## 0.5 ML O(3-fold hollow)/Mo(110)-(2×1), reacted SiH3(NMe2) (split into C2H8NSi (on Mo and O) and H (on Mo)), surface coverage 0.89 nm⁻²
r²SCAN on r²SCAN+rVV10 geometries results
remark: other products may be lower
WF after adsorption: 4.01 eV

## Ru(0001) with a quarter monolayer of atomic oxygen adsorbed at hcp hollows in a (2×2) arrangement, intact adsorbed TiI4, surface coverage 0.99 nm⁻²
r²SCAN on r²SCAN+rVV10 geometries results
remark: partly dissociated, with a bond stretched by over 18%; at best metastable, as a reacted form is lower; a bond of the surface opens
WF after adsorption: 5.14 eV